At the DFT (r2SCAN) level, H_O (one H on an O site) in amorphous In-Al-Zn oxide with In:Al:Zn = 3:1:2 (charge -1, with H bonded to Al at 1.61 Å, Al at 1.83 Å, and 2.44 Å from the nearest O) (remark: a learned potential made the glass; this method's wavenumbers just missed their lab check) shows a maximum harmonic vibrational wavenumber of H of 1929 1/cm and a q_Bader(H) of -0.82 e. According to DFT (r2SCAN), an O vacancy holding one H in amorphous In-Ga-Mg oxide (In:Ga:Mg = 1:1:1) (charge -1, with H bonded to In at 1.76 Å, and 2.35 Å from the nearest O) (remark: a learned potential made the glass; this method's wavenumbers just missed their lab check) has a maximum harmonic vibrational wavenumber of H of 1708 1/cm and a q_Bader(H) of -0.44 e. At the DFT (r2SCAN) level, interstitial H in amorphous In-Al oxide (In:Al = 2:1) (charge -1, with H bonded to In at 1.78 Å, and 2.64 Å from the nearest O) (remark: a learned potential made the glass; this method's wavenumbers just missed their lab check) shows a maximum harmonic vibrational wavenumber of H of 1606 1/cm and a q_Bader(H) of -0.44 e. At the DFT (r2SCAN) level, interstitial H in amorphous Ga-Sn-Zn oxide (Ga:Sn:Zn = 1:2:4) (charge -1, with H bonded to Ga at 1.60 Å, Zn at 1.77 Å, and 2.46 Å from the nearest O) (remark: a learned potential made the glass; this method's wavenumbers just missed their lab check) shows a maximum harmonic vibrational wavenumber of H of 1817 1/cm and a q_Bader(H) of -0.42 e.